Computed values

[r²SCAN with HSE06 band edges] 2H-copper scandium oxide, oxygen interstitial, at the allowed chemical potentials that minimize its formation energy: defect formation energy at mid-gap = 0.81 eV
[r²SCAN] AgInO(SO4) (C2/c), (100) surface, ending in O over O and AgInOS: direction-averaged surface stress (tensile positive) = 1.1 N/m